Calculated properties

EuCr2As2 [#139] was studied in r²SCAN, where its elastic modulus c11 equals 110 GPa, its elastic modulus c12 equals 36.9 GPa, its elastic modulus c13 equals 43.8 GPa, its elastic modulus c33 equals 87.0 GPa, its elastic modulus c44 equals 30.8 GPa and its elastic modulus c66 equals 35.4 GPa.
Within r²SCAN, Na3Mg2SbO6 [C2/m] is found to have an elastic modulus c11 of 247 GPa, an elastic modulus c12 of 64.8 GPa, an elastic modulus c13 of 37.1 GPa, an elastic modulus c22 of 251 GPa, an elastic modulus c23 of 37.7 GPa and an elastic modulus c33 of 198 GPa.